At the DFT (PBE) level, β-lithium nitride shows a total magnetic moment per atom of 0.00 μB/atom.

At the r2SCAN+rVV10 level, trigonal PbIn6I10 in P-31c, #163 shows a calculated band gap Eg of 1.01 eV.

At the DFT (PBE) level, alpha′-gallium(III) sulfide in Cc, #9 shows a total magnetic moment per atom of 0.00 μB/atom.

At the DFT (r2SCAN) level, rhombohedral Li2SiTeO6 in R3, #146 shows a calculated band gap Eg of 4.38 eV.

At the DFT (PBE) level, GdPdGa2 in Cmcm shows a maximum atomic magnetic moment μ_max of 6.98 Bohr magnetons, a saturation magnetization of 1.10 T, an absolute DOS spin polarization at EF of 25 % and a magnetic energy difference ΔE = E_other − EFM (lowest-energy other order) of 3 meV per magnetic atom.

At the r2SCAN+rVV10 level, Tl2InAlTe4 in I-42m shows a calculated band gap Eg of 0.96 eV.

According to hybrid DFT (HSE06), cubic elpasolite CLLB has a calculated band gap Eg of 5.32 eV.

At the DFT (r2SCAN) level, orthorhombic Cs2TlF5 in Immm, #71 shows a total magnetic moment per atom of 0.00 μB/atom.